DFT results

Crystal & Symmetry & Case & Theory & Remark & Result \\
\hline
Co$_2$Cu$_2$Al & #166 & - & EAM (force field) & - & G$_{VRH}$ 39.08 GPa; Young's modulus E in the Hill approximation 104.7 GPa; second-order elastic constant C$_{11}$ 172.9 GPa; second-order elastic constant C$_{12}$ 80.72 GPa; second-order elastic constant C$_{13}$ 66.43 GPa; second-order elastic constant C$_{33}$ 202.9 GPa \\
V$_2$MoCr & #225 & Mn replacing Mo ($\mathrm{Mn_{Mo}}$), substituted fraction x = 1/8 & OFR2 & - & average DOS within approximately ±0.4 eV of the Fermi level 0.973 states/eV per atom \\
HfSn$_2$SiO$_8$ & #71 & (0 1 0) facet, 9.8 Å thick film & r2SCAN+D3(BJ) & - & EA 5.22 eV \\
Fe$_2$CoPt$_3$ & #65 & (0 1 0) facet, 5.7 Å thick film & DFT (r2SCAN) & - & average DOS within approximately ±0.2 eV of the Fermi level 0.744 states/eV per atom; spin polarization around the Fermi energy -62.29 %; largest on-site spin moment 3.446 Bohr magnetons \\
LiMnPO5 & P-1 & - & DFT (PBEsol) & - & largest on-site spin moment 2.230 Bohr magnetons \\
Co$_3$Pt$_3$Ni & #160 & (11$\bar{2}$0) facet, 5.3 Å thick film & DFT (r2SCAN) & - & E$_{vac}$ − E$_F$ 4.83 eV \\
In$_2$SeS & #164 & neutral In vacancy defect (VIn) (next to 1 In and 3 Se), 32 atoms/cell & r2SCAN+D3(BJ) & - & mean outward NN displacement Δr around the defect 0.093 Å; greatest distance moved by any host atom 1.281 Å \\
NaZr$_2$AsTe$_2$ & #166 & neutral Te interstitial ($\mathrm{Te_{i}}$), 24 atoms/cell & MS-B86bl & - & average DOS within approximately ±0.4 eV of the Fermi level 0.277 states/eV per atom \\
BaS3 & Aea2 & (100) surface, 13.7 Å film & HISS & - & ionization potential (IP) 5.26 eV \\
MnFe$_2$Ni$_3$ & #123 & Cu replacing Ni (CuNi) (site 3 of 4), 16.7% Cu-doped & DFT (PBEsol) & - & average DOS within approximately ±0.4 eV of the Fermi level 1.045 states/eV per atom; spin polarization around the Fermi energy 0.55 %; total magnetization of the cell 15.45 Bohr magnetons; largest on-site spin moment 2.540 Bohr magnetons \\
MgScAu$_2$ & #225 & (1 1 0) facet, 7.0 Å thick film & hybrid DFT (HSE06) & - & E$_{vac}$ − E$_F$ 3.76 eV \\
MgInAlO4 & Cm & neutral O vacancy (next to 1 Al, 1 In and 2 Mg), 28-atom cell, from the pure elements & rev-vdW-DF2 & doubtful: it includes the strain energy of another functional's geometry & formation energy E$_f$ 4.76 eV \\
CsKAgSb & #11 & Si replacing Sb (SiSb), substituted fraction x = 1/8 & hybrid DFT (HSE06) & - & ΔE$_{sub}$ 2.39 eV \\
BaSrO$_2$ & #187 & P replacing O (PO), substituted fraction x = 1/18 & HSE06@PBE & - & calculated widest DOS gap near the Fermi level E$_F$ 1.538 eV; calculated E$_{LUMO}$ − E$_{HOMO}$ 1.534 eV; total magnetization of the cell 1 Bohr magnetons; largest on-site spin moment 0.229 Bohr magnetons \\
LaSeO$_3$F & #11 & (0 1 0) facet, 11.1 Å thick film & DFT (r2SCAN) & doubtful: the cells may differ in a second way, such as a distortion that only some of them made, so their differences needn't come from the stated change & ionization potential (IP) 6.64 eV \\
Nb3Au & P4/mmm & (110) surface, 7.1 Å film & r2SCAN+SOC & - & E$_{vac}$ − E$_F$ 4.42 eV \\
Pd$_4$GeSi$_3$ & #6 & Zn replacing Si (ZnSi) (site 3 of 3), substituted fraction x = 1/12 & DFT (r2SCAN) & - & unit cell dimension a 5.674 Å; b 3.413 Å; c 6.237 Å; doped-site bond distance d$_{avg}$, averaged over the 8 nearest neighbours 2.656 Å; ΔV$_{atom}$/V$_{atom}$ -0.084 % \\
Ir$_5$Rh$_4$ & #139 & (1 0 0) facet, 12.1 Å thick film & hybrid DFT (HSE06) & - & average DOS within approximately ±0.2 eV of the Fermi level 0.792 states/eV per atom \\
HfTaGe & #139 & Pb replacing Ge (PbGe), substituted fraction x = 1/10 & DFT (PBEsol) & - & average DOS within approximately ±0.4 eV of the Fermi level 0.472 states/eV per atom \\
Nb$_7$WCo$_{16}$ & #215 & - & hybrid DFT (HSE06) & doubtful: the cell and its end members may not have kept one structure & E$_{mix}$ (ref. NbCo$_2$ and WCo$_2$, both Fd$\bar{3}$m) 68.09 meV atom⁻¹ \\
MgLaCuZn & #216 & (1 1 0) facet, 4.9 Å thick film & DFT (PBEsol) & - & E$_{vac}$ − E$_F$ 2.96 eV \\
Au8CuSn2 & C2/m & - & DFT (r2SCAN) & - & average volume per atom 18.7 Å^3/atom \\
LaIrCu & C2/m & - & hybrid DFT (HSE06) & - & average DOS within approximately ±0.4 eV of the Fermi level 0.385 states/eV per atom \\
H$_2$CuFe$_2$As$_2$O$_{10}$ & #2 & Sb replacing As (SbAs), substituted fraction x = 1/4 & DFT (PBEsol) & not the ground state; doubtful & total magnetization of the cell 18 Bohr magnetons; largest on-site spin moment 3.818 Bohr magnetons \\